First-principles data

Formula, Space group, Method, Result
Ag2Al2Se3S, C2, DFT (r2SCAN), bulk modulus 57 GPa
tetragonal MgH2, -, hybrid DFT (HSE06), calculated band gap 4.8 eV